Relaxed structures from a DFT study of Fe on Ge's site at the 90° Shockley partial in Ge (Fd-3m)

They can include metastable forms and reference structures, such as a clean host or a free molecule. Learned potentials proposed many of the starting structures, and made any amorphous part.

The defect in the dipole's cell (FeGe575, charge -2, net moment 2 μB), relaxed in r2SCAN:
576
Lattice="19.6782 -19.7375 0.0104 21.9969 19.7375 -0.0297 0 0 16.0607" pbc="T T T"
Ge 20.491 -16.857 0.008
Ge 22.774 -16.017 0.01
Ge 22.69 -13.558 0.008
Ge 18.029 -12.752 0.008
Ge 24.97 -12.689 0.007
Ge 11.004 -10.313 0.013
Ge 18.016 -10.282 0.007
Ge 24.953 -10.245 0.006
Ge 20.341 -9.454 0.007
Ge 20.387 -6.99 0.009
Ge 27.289 -6.981 0.001
Ge 15.737 -6.165 0.002
Ge 22.714 -6.158 0.006
Ge 29.595 -6.18 0.025
Ge 8.614 -6.145 0.007
Ge 15.846 -3.694 0.005
Ge 22.84 -3.697 0.007
Ge 29.664 -3.737 0.038
Ge 3.824 -2.875 0.015
Ge 18.223 -2.883 0.005
Ge 25.175 -2.862 -0.002
Ge 18.543 -0.431 0.012
Ge 1.116 0.414 0.021
Ge 20.882 0.413 -0.005
Ge 28.202 2.828 -0.008
Ge 7.669 2.919 -0.005
Ge 21.164 2.867 0.006
Ge 14.359 3.016 0.018
Ge 23.511 3.698 0.005
Ge 37.767 3.672 -0.02
Ge 16.664 3.758 0.005
Ge 30.635 6.064 0.011
Ge 16.723 6.194 0.005
Ge 23.616 6.161 0.002
Ge 32.979 6.915 -0.019
Ge 19.029 7.001 -0.001
Ge 25.957 6.973 0.004
Ge 19.049 9.449 -0.002
Ge 25.984 9.443 -0.003
Ge 12.158 9.46 -0.016
Ge 14.458 10.256 0.016
Ge 21.352 10.28 -0.009
Ge 28.317 10.262 0.005
Ge 14.429 12.688 0.039
Ge 21.313 12.738 -0.015
Ge 28.289 12.74 -0.008
Ge 16.717 13.501 -0.02
Ge 23.617 13.565 -0.016
Ge 23.517 16.026 -0.021
Ge 31.943 -2.885 0.115
Ge 3.484 -0.412 0.077
Ge 7.947 0.45 0.071
Ge 13.93 0.637 0.278
Ge 32.5 -0.495 0.661
Ge 11.608 0.646 1.307
Ge 34.771 -0.624 1.753
Ge 11.041 2.999 1.842
Ge 12.201 -6.087 1.941
Ge 12.24 -3.58 1.875
Ge 39.323 0.407 1.941
Ge 8.714 7.071 1.938
Ge 17.018 -16.864 2.002
Ge 19.316 -16.023 2.014
Ge 19.221 -13.564 2.012
Ge 26.122 -13.524 1.999
Ge 14.488 -12.81 2.011
Ge 21.526 -12.735 2.012
Ge 14.498 -10.311 2.006
Ge 21.503 -10.276 2.011
Ge 28.381 -10.244 1.984
Ge 16.838 -9.471 2.017
Ge 30.695 -9.491 2.004
Ge 9.838 -9.441 2.021
Ge 23.807 -9.437 2.014
Ge 30.697 -7.072 2.012
Ge 16.883 -6.989 2.022
Ge 23.845 -6.984 2.015
Ge 9.846 -6.93 2.01
Ge 19.23 -6.173 2.019
Ge 26.154 -6.161 2.007
Ge 5.031 -3.684 2.029
Ge 19.347 -3.705 2.024
Ge 26.259 -3.707 2.013
Ge 35.229 -3.012 2.001
Ge 21.699 -2.875 2.013
Ge 28.569 -2.899 2.041
Ge 7.355 -2.825 2.041
Ge 14.688 -2.82 1.989
Ge 21.98 -0.419 2.009
Ge 28.812 -0.432 2.002
Ge 17.505 0.416 2.042
Ge 24.348 0.411 1.969
Ge 4.256 2.888 2.011
Ge 17.725 2.873 2.016
Ge 24.657 2.865 2.012
Ge 34.137 3.501 1.983
Ge 20.047 3.699 2.014
Ge 27.044 3.654 2.01
Ge 6.502 3.77 1.98
Ge 13.272 3.895 1.999
Ge 34.144 6.028 1.984
Ge 27.125 6.134 2.009
Ge 20.15 6.156 2.007
Ge 13.299 6.301 2.01
Ge 29.489 6.922 2.029
Ge 15.61 7.029 2.012
Ge 22.469 6.992 2.006
Ge 29.504 9.426 2.013
Ge 15.613 9.456 2.016
Ge 22.501 9.454 2.002
Ge 17.907 10.273 2.005
Ge 24.822 10.282 2
Ge 17.866 12.715 1.998
Ge 24.794 12.749 1.996
Ge 20.149 13.556 1.992
Ge 27.115 13.585 1.998
Ge 20.045 16.008 1.976
Ge 22.323 16.848 1.982
Ge 21.985 19.309 1.979
Ge 32.978 -6.26 2.083
Ge 32.958 -3.83 2.112
Ge 15.187 -0.389 2.087
Ge 4.661 0.437 2.084
Ge 31.669 2.744 2.087
Ge 7.077 -0.354 2.195
Ge 31.113 0.323 2.457
Ge 11.747 -0.358 3.613
Ge 35.796 0.353 3.808
Ge 11.136 -2.767 3.911
Ge 38.19 -0.436 3.927
Ge 9.883 3.855 3.863
Ge 9.871 6.278 3.922
Ge 20.496 -16.852 4.022
Ge 22.778 -16.012 4.028
Ge 15.719 -13.589 4.013
Ge 22.683 -13.56 4.021
Ge 18.04 -12.755 4.02
Ge 24.972 -12.727 4.017
Ge 11.005 -10.31 4.024
Ge 18.021 -10.287 4.02
Ge 24.94 -10.283 4.017
Ge 20.344 -9.462 4.02
Ge 27.233 -9.462 4
Ge 13.334 -9.435 4.006
Ge 20.385 -6.999 4.022
Ge 27.243 -7.034 4.013
Ge 13.356 -6.928 3.985
Ge 29.552 -6.298 4.013
Ge 22.706 -6.165 4.021
Ge 8.684 -6.054 4.028
Ge 15.72 -6.135 4.028
Ge 29.579 -3.892 4.027
Ge 36.34 -3.78 4.025
Ge 15.801 -3.653 4.037
Ge 22.818 -3.707 4.021
Ge 8.671 -3.532 4.023
Ge 3.796 -2.882 4.024
Ge 18.199 -2.868 4.034
Ge 25.14 -2.881 4.017
Ge 3.458 -0.42 4.028
Ge 25.364 -0.423 4.015
Ge 1.123 0.422 3.995
Ge 20.879 0.413 4.048
Ge 27.68 0.376 3.988
Ge 35.476 2.82 3.962
Ge 14.296 2.905 3.984
Ge 21.167 2.868 4.023
Ge 7.616 3.017 4.014
Ge 16.611 3.7 4.019
Ge 23.512 3.701 4.016
Ge 37.797 3.679 3.979
Ge 16.703 6.153 4.015
Ge 23.621 6.168 4.013
Ge 32.994 6.917 4.002
Ge 19.013 6.974 4.014
Ge 25.964 6.988 4.008
Ge 12.16 7.069 4.016
Ge 19.041 9.426 4.007
Ge 12.157 9.488 4.021
Ge 26 9.467 4.006
Ge 14.471 10.242 4.03
Ge 21.342 10.268 4.009
Ge 28.339 10.304 4.007
Ge 21.306 12.727 3.999
Ge 28.336 12.799 4.002
Ge 16.726 13.517 4.017
Ge 23.607 13.556 3.999
Ge 23.5 16.014 3.989
Ge 18.903 16.846 3.988
Ge 18.51 -0.414 4.094
Ge 14.045 0.442 4.069
Ge 28.164 2.814 4.051
Ge 30.607 3.576 4.129
Ge 30.636 6.081 4.073
Ge 14.454 12.664 4.05
Ge 31.81 -2.996 4.151
Ge 8.044 0.628 4.3
Ge 31.223 -0.655 4.735
Ge 10.357 0.639 5.342
Ge 28.928 -0.64 5.81
Ge 34.929 -0.45 5.921
Ge 39.35 0.409 5.939
Ge 10.918 2.981 5.871
Ge 17.005 -16.866 6.026
Ge 19.308 -16.031 6.033
Ge 19.216 -13.571 6.032
Ge 26.117 -13.51 6.04
Ge 14.548 -12.748 6.024
Ge 21.522 -12.744 6.032
Ge 14.527 -10.268 6.012
Ge 21.493 -10.286 6.032
Ge 28.386 -10.257 6.002
Ge 16.861 -9.451 6.026
Ge 23.797 -9.457 6.025
Ge 30.687 -9.461 6.036
Ge 9.838 -9.444 6.033
Ge 16.898 -6.981 6.025
Ge 23.825 -7.009 6.03
Ge 30.687 -7.04 6.042
Ge 9.846 -6.938 6.032
Ge 19.242 -6.169 6.029
Ge 26.13 -6.202 6.023
Ge 12.197 -6.093 6.01
Ge 26.194 -3.766 6.031
Ge 5.01 -3.703 6.024
Ge 19.358 -3.707 6.031
Ge 12.229 -3.589 5.987
Ge 28.496 -3.022 6.015
Ge 21.706 -2.875 6.033
Ge 35.18 -2.925 6.007
Ge 7.315 -2.82 6.018
Ge 21.996 -0.421 6.049
Ge 24.325 0.424 6.039
Ge 4.258 2.9 6.027
Ge 17.71 2.867 6.034
Ge 24.638 2.878 6.033
Ge 13.231 3.739 6.001
Ge 20.041 3.69 6.029
Ge 27.009 3.689 6.031
Ge 34.313 3.659 6.015
Ge 6.51 3.792 6.043
Ge 34.225 6.136 6.008
Ge 13.266 6.185 6.008
Ge 20.146 6.152 6.024
Ge 27.109 6.16 6.025
Ge 8.728 7.047 5.957
Ge 15.579 6.975 6.022
Ge 22.468 6.982 6.022
Ge 29.461 6.977 6.041
Ge 15.602 9.411 6.027
Ge 22.499 9.446 6.016
Ge 29.493 9.462 6.023
Ge 17.901 10.238 6.015
Ge 24.819 10.27 6.015
Ge 17.877 12.68 6.005
Ge 24.786 12.738 6.007
Ge 20.153 13.553 6.006
Ge 27.104 13.571 6.006
Ge 20.064 16.012 5.996
Ge 22.342 16.853 6.001
Ge 22.034 19.32 5.981
Ge 32.991 -6.278 6.066
Ge 32.964 -3.857 6.098
Ge 14.645 -2.818 6.072
Ge 6.792 -0.383 6.128
Ge 4.483 0.431 6.065
Ge 17.341 0.422 6.11
Ge 31.987 2.802 6.119
Ge 14.909 -0.351 6.21
Ge 32.655 0.388 6.364
Ge 10.226 -0.39 7.622
Ge 10.854 -2.803 7.917
Ge 27.942 0.352 7.9
Ge 36.029 0.37 7.93
Ge 9.885 3.841 7.913
Ge 20.488 -16.856 8.047
Ge 22.772 -16.019 8.045
Ge 15.726 -13.572 8.041
Ge 22.688 -13.56 8.041
Ge 18.045 -12.742 8.043
Ge 24.968 -12.693 8.039
Ge 11.008 -10.299 8.044
Ge 18.022 -10.273 8.041
Ge 24.949 -10.249 8.037
Ge 13.346 -9.458 8.024
Ge 20.345 -9.451 8.041
Ge 27.251 -9.43 8.011
Ge 13.384 -6.968 8.002
Ge 20.385 -6.988 8.044
Ge 27.279 -6.99 8.03
Ge 15.741 -6.161 8.036
Ge 22.711 -6.16 8.041
Ge 29.588 -6.193 8.049
Ge 8.613 -6.143 8.037
Ge 36.339 -3.803 7.985
Ge 8.529 -3.666 8.027
Ge 15.85 -3.691 8.039
Ge 22.826 -3.698 8.047
Ge 3.824 -2.873 8.05
Ge 18.227 -2.881 8.044
Ge 25.158 -2.871 8.04
Ge 25.529 -0.423 7.985
Ge 38.335 -0.438 7.981
Ge 28.21 2.823 7.999
Ge 35.511 2.812 8.032
Ge 7.666 2.919 8.026
Ge 21.162 2.866 8.042
Ge 14.358 3.015 8.05
Ge 30.622 3.607 8.048
Ge 23.506 3.697 8.045
Ge 37.814 3.696 8.024
Ge 16.662 3.758 8.037
Ge 30.642 6.105 8.027
Ge 16.722 6.194 8.036
Ge 23.613 6.16 8.035
Ge 9.862 6.263 7.967
Ge 32.998 6.932 8.017
Ge 12.162 7.038 8.01
Ge 19.029 6.999 8.031
Ge 25.953 6.974 8.038
Ge 19.05 9.446 8.028
Ge 25.982 9.446 8.028
Ge 12.159 9.46 8.018
Ge 14.47 10.227 8.033
Ge 21.351 10.281 8.023
Ge 28.312 10.274 8.032
Ge 14.455 12.649 8.048
Ge 21.314 12.739 8.018
Ge 28.286 12.749 8.019
Ge 16.731 13.498 8.001
Ge 23.617 13.568 8.018
Ge 23.518 16.028 8.015
Ge 18.905 16.832 7.999
Ge 29.627 -3.749 8.054
Ge 31.945 -3.012 8.14
Ge 3.479 -0.411 8.116
Ge 18.553 -0.429 8.058
Ge 1.108 0.413 8.07
Ge 7.943 0.45 8.101
Ge 20.898 0.411 8.055
Ge 13.929 0.636 8.309
Ge 32.525 -0.663 8.585
Ge 11.605 0.646 9.337
Ge 34.774 -0.643 9.76
Ge 12.24 -3.579 9.906
Ge 11.04 2.999 9.873
Ge 26.121 -13.524 10.032
Ge 14.495 -12.804 10.048
Ge 21.527 -12.734 10.047
Ge 14.502 -10.305 10.041
Ge 21.505 -10.275 10.045
Ge 28.379 -10.245 10.016
Ge 30.689 -9.487 10.036
Ge 23.81 -9.434 10.047
Ge 30.69 -7.066 10.047
Ge 23.851 -6.981 10.048
Ge 9.846 -6.928 10.04
Ge 26.162 -6.156 10.04
Ge 12.202 -6.085 9.974
Ge 26.269 -3.701 10.049
Ge 35.241 -3.034 10.008
Ge 14.688 -2.819 10.022
Ge 28.823 -0.436 10.037
Ge 24.435 0.402 10.042
Ge 39.315 0.402 10.04
Ge 4.256 2.888 10.045
Ge 24.675 2.862 10.038
Ge 34.16 3.515 10.034
Ge 27.061 3.641 10.043
Ge 20.047 3.7 10.049
Ge 6.502 3.77 10.012
Ge 13.271 3.895 10.03
Ge 34.152 6.041 10.024
Ge 27.132 6.126 10.032
Ge 20.149 6.158 10.04
Ge 13.298 6.3 10.042
Ge 15.61 7.028 10.044
Ge 22.469 6.992 10.04
Ge 8.713 7.07 9.97
Ge 29.502 9.438 10.032
Ge 22.5 9.455 10.034
Ge 17.906 10.271 10.033
Ge 24.822 10.281 10.033
Ge 17.866 12.713 10.028
Ge 24.794 12.749 10.028
Ge 20.149 13.555 10.026
Ge 27.114 13.585 10.031
Ge 20.044 16.007 10.019
Ge 22.322 16.848 10.021
Ge 21.981 19.309 10.041
Ge 17.018 -16.867 10.06
Ge 19.316 -16.024 10.056
Ge 19.222 -13.564 10.051
Ge 16.841 -9.467 10.052
Ge 9.839 -9.438 10.054
Ge 16.887 -6.986 10.056
Ge 32.999 -6.341 10.086
Ge 19.235 -6.169 10.055
Ge 33.008 -3.941 10.106
Ge 5.03 -3.685 10.062
Ge 19.355 -3.701 10.063
Ge 21.711 -2.871 10.06
Ge 28.586 -2.897 10.075
Ge 7.355 -2.826 10.073
Ge 15.186 -0.388 10.12
Ge 22.036 -0.419 10.061
Ge 4.661 0.436 10.119
Ge 17.503 0.419 10.078
Ge 31.686 2.811 10.129
Ge 17.724 2.876 10.05
Ge 29.487 6.94 10.055
Ge 15.613 9.454 10.051
Ge 7.078 -0.355 10.227
Ge 31.131 0.389 10.217
Ge 11.744 -0.359 11.642
Ge 11.135 -2.767 11.941
Ge 9.883 3.854 11.893
Ge 24.977 -12.717 12.049
Ge 24.952 -10.268 12.049
Ge 13.332 -9.436 12.039
Ge 27.246 -9.439 12.032
Ge 27.27 -7.003 12.046
Ge 13.356 -6.929 12.017
Ge 38.085 -0.449 11.99
Ge 35.611 0.273 11.969
Ge 1.132 0.422 12.041
Ge 35.423 2.768 12.041
Ge 14.295 2.905 12.014
Ge 7.617 3.016 12.046
Ge 37.752 3.65 12.021
Ge 23.525 3.696 12.045
Ge 23.627 6.164 12.041
Ge 9.87 6.277 11.953
Ge 32.987 6.916 12.041
Ge 19.011 6.978 12.045
Ge 25.972 6.98 12.037
Ge 12.159 7.07 12.046
Ge 19.037 9.43 12.04
Ge 26.003 9.46 12.034
Ge 21.34 10.268 12.041
Ge 28.342 10.298 12.04
Ge 21.303 12.726 12.034
Ge 28.337 12.794 12.032
Ge 16.719 13.511 12.043
Ge 23.605 13.554 12.033
Ge 23.497 16.011 12.026
Ge 18.887 16.846 12.023
Ge 20.5 -16.851 12.061
Ge 22.781 -16.007 12.062
Ge 15.701 -13.612 12.054
Ge 22.689 -13.554 12.055
Ge 18.025 -12.765 12.055
Ge 11.006 -10.312 12.055
Ge 18.019 -10.294 12.054
Ge 20.344 -9.461 12.053
Ge 20.395 -6.996 12.055
Ge 22.721 -6.156 12.057
Ge 29.577 -6.236 12.051
Ge 8.684 -6.057 12.06
Ge 15.72 -6.135 12.06
Ge 29.637 -3.809 12.077
Ge 36.327 -3.789 12.06
Ge 15.801 -3.652 12.069
Ge 22.852 -3.697 12.06
Ge 8.671 -3.534 12.053
Ge 31.928 -3.02 12.089
Ge 3.794 -2.885 12.059
Ge 18.199 -2.866 12.067
Ge 25.185 -2.862 12.066
Ge 3.463 -0.422 12.065
Ge 18.519 -0.413 12.124
Ge 25.534 -0.415 12.087
Ge 14.04 0.443 12.098
Ge 20.895 0.413 12.078
Ge 28.205 2.825 12.075
Ge 21.176 2.869 12.052
Ge 16.609 3.706 12.052
Ge 30.633 6.091 12.08
Ge 16.7 6.159 12.051
Ge 12.153 9.488 12.052
Ge 14.468 10.239 12.067
Ge 14.448 12.658 12.097
Ge 27.924 0.358 12.165
Ge 30.611 3.604 12.207
Ge 31.799 -0.578 12.343
Ge 8.048 0.628 12.33
Ge 10.359 0.639 13.374
Ge 10.92 2.981 13.902
Ge 14.51 -10.297 14.043
Ge 28.385 -10.257 14.033
Ge 12.195 -6.095 14.04
Ge 12.227 -3.591 14.017
Ge 35.177 -2.931 14.046
Ge 7.316 -2.822 14.048
Ge 29.391 -0.491 14.041
Ge 34.47 -0.548 14.027
Ge 39.316 0.394 13.966
Ge 13.231 3.74 14.031
Ge 34.176 6.056 14.041
Ge 13.266 6.186 14.038
Ge 8.728 7.048 13.987
Ge 22.472 6.981 14.049
Ge 22.5 9.444 14.045
Ge 17.896 10.243 14.048
Ge 24.823 10.266 14.044
Ge 17.865 12.685 14.041
Ge 24.788 12.733 14.037
Ge 20.144 13.554 14.039
Ge 27.106 13.564 14.038
Ge 20.046 16.011 14.032
Ge 22.328 16.851 14.033
Ge 22.013 19.317 14.009
Ge 16.99 -16.877 14.057
Ge 19.296 -16.035 14.063
Ge 19.215 -13.572 14.063
Ge 26.119 -13.509 14.07
Ge 14.501 -12.788 14.054
Ge 21.522 -12.738 14.063
Ge 21.504 -10.276 14.062
Ge 16.846 -9.465 14.056
Ge 30.682 -9.459 14.065
Ge 9.837 -9.45 14.065
Ge 23.811 -9.435 14.056
Ge 16.894 -6.991 14.054
Ge 23.86 -6.979 14.062
Ge 30.679 -7.039 14.076
Ge 9.845 -6.943 14.063
Ge 32.969 -6.262 14.104
Ge 19.239 -6.173 14.058
Ge 26.174 -6.146 14.057
Ge 32.956 -3.844 14.144
Ge 5.012 -3.708 14.055
Ge 19.362 -3.71 14.059
Ge 26.306 -3.693 14.065
Ge 21.714 -2.873 14.06
Ge 28.624 -2.86 14.077
Ge 14.642 -2.818 14.101
Ge 22.023 -0.421 14.069
Ge 4.494 0.432 14.095
Ge 17.334 0.424 14.132
Ge 24.366 0.418 14.058
Ge 31.834 2.504 14.121
Ge 4.263 2.9 14.057
Ge 17.711 2.869 14.062
Ge 24.654 2.874 14.06
Ge 34.151 3.551 14.052
Ge 20.044 3.693 14.055
Ge 27.026 3.681 14.06
Ge 6.513 3.793 14.073
Ge 20.147 6.155 14.052
Ge 27.116 6.152 14.055
Ge 15.575 6.984 14.059
Ge 29.471 6.96 14.075
Ge 15.594 9.423 14.071
Ge 29.496 9.447 14.055
Ge 6.799 -0.384 14.158
Ge 14.904 -0.35 14.237
Fe 32.072 0.115 14.466
Ge 10.228 -0.391 15.653
Ge 10.855 -2.804 15.947
Ge 35.893 0.325 15.876
Ge 27.95 0.364 15.935
Ge 9.886 3.842 15.944
Ge 27.254 -9.423 16.041
Ge 13.381 -6.975 16.03
Ge 36.315 -3.807 16.031
Ge 25.535 -0.416 16.027
Ge 38.243 -0.443 15.976
Ge 35.456 2.775 16.027
Ge 30.616 3.561 16.04
Ge 9.863 6.264 15.997
Ge 12.162 7.039 16.039
Ge 18.88 16.835 16.031
Ge 15.708 -13.594 16.063
Ge 13.339 -9.466 16.051
Ge 8.529 -3.668 16.057
